DFT results

We ran OFR2 on tetragonal magnesium hexafluorozirconate (P4/mmm) (+2.4% biaxial strain in the (001) plane) and found that its E_strain is 14.24 meV per atom and its mean in-plane stress (negative in compression) is 5.372 GPa.